Computed values

Ga2O3 (space group C2) by r2SCAN -> formation energy per atom -1.98 eV per atom [measured: Ga2O3 (β, monoclinic, C2/m): formation enthalpy -1089.1 kJ/mol]
chalcopyrite ZnSiAs₂ by r2SCAN -> electronic contribution to the dielectric constant from r2SCAN 10.95 [measured: electronic permittivity 10.308 (in the basal plane)]
BaZrGe₃O₉ (space group P6̄c2, No. 188) by r2SCAN -> crystallographic density Dx 4.47 g cm⁻³, decomposition energy (negative if stable) 12 meV atom⁻¹, cohesive energy of the solid 5.69 eV per atom
ZrIrSi (space group Pnma) by r2SCAN -> volume per atom 16.0 A^3/atom
ScTeBr (space group P2₁/m, No. 11) by r2SCAN+D4 -> electron density-of-states effective mass 1.73 m₀, minimum CB to CB+1 separation ΔE_min around the CBM 0.00 eV, effective electron mass mn* in the direction of lowest mass 0.51 m₀, m*e along the heaviest axis 2.10 m₀, energy separation to the next conduction band at the CBM 0.01 eV, hole density-of-states effective mass 1.15 m₀
intermetallic CuBe (space group P2₁3, No. 198) by isotropic Eliashberg theory in PBEsol -> superconducting transition temperature from isotropic Eliashberg theory 4.7 K
LiVAs (space group Pnma) by r2SCAN -> volume per atom 14.8 A^3/atom
intermetallic Mg₃Ag₂Sn₃ (space group Imm2, No. 44) by r2SCAN, for the best-conducting or the mean polarisation -> lowest plasmon energy ħω_p (highest-conductivity or averaged polarization) 11.95 eV